DFT results

DFT (r2SCAN) run on ThOs4As12 (Im-3), at 600 K finished: Γ_4ph as a percentage of Γ_total for heat-carrying phonons = 9, coherence contribution to lattice thermal conductivity in percent = 8
r2SCAN+rVV10 run on monoclinic platinum(IV) sulfate (C2/m, no. 12), at 300 kelvin finished: Γ_4ph as a percentage of Γ_total for heat-carrying phonons = 7, coherence contribution to lattice thermal conductivity in percent = 2
DFT (r2SCAN) run on Na2PdC2 (P-3m1), at 300 K finished: Γ_4ph as a percentage of Γ_total for heat-carrying phonons = 9, coherence contribution to lattice thermal conductivity in percent = 4
r2SCAN+U run on trigonal CsV(SO4)2 (P-3, no. 147), at 300 kelvin finished: Γ_4ph as a percentage of Γ_total for heat-carrying phonons = 12, coherence contribution to lattice thermal conductivity in percent = 9
DFT (r2SCAN) run on monoclinic ZnGe(PO4)2 (C2/m, no. 12), at 300 kelvin finished: Γ_4ph as a percentage of Γ_total for heat-carrying phonons = 22
DFT (r2SCAN) run on O-form phosphorus pentoxide, at 300 kelvin finished: Γ_4ph as a percentage of Γ_total for heat-carrying phonons = 6, coherence contribution to lattice thermal conductivity in percent = 8
r2SCAN+U run on triclinic SrMgCr(PO4)2 (P-1, no. 2), at 300 kelvin finished: Γ_4ph as a percentage of Γ_total for heat-carrying phonons = 14, coherence contribution to lattice thermal conductivity in percent = 19
DFT (r2SCAN) run on cuprorivaite (Egyptian blue), at 300 kelvin finished: Γ_4ph as a percentage of Γ_total for heat-carrying phonons = 13, coherence contribution to lattice thermal conductivity in percent = 32
DFT (r2SCAN) run on alpha-copper pyrophosphate, at 300 kelvin finished: Γ_4ph as a percentage of Γ_total for heat-carrying phonons = 14, coherence contribution to lattice thermal conductivity in percent = 12
DFT (r2SCAN) run on triclinic Sr2Cu(HSeO3)2(SeO3)2 (P-1, no. 2), at 300 kelvin finished: Γ_4ph as a percentage of Γ_total for heat-carrying phonons = 6, coherence contribution to lattice thermal conductivity in percent = 12
r2SCAN+rVV10 run on triclinic AuSeO4 (P-1, no. 2), at 300 kelvin finished: Γ_4ph as a percentage of Γ_total for heat-carrying phonons = 13, coherence contribution to lattice thermal conductivity in percent = 10
DFT (r2SCAN) run on tetragonal strontium magnesium tungstate, at 300 kelvin finished: Γ_4ph as a percentage of Γ_total for heat-carrying phonons = 16, coherence contribution to lattice thermal conductivity in percent = 25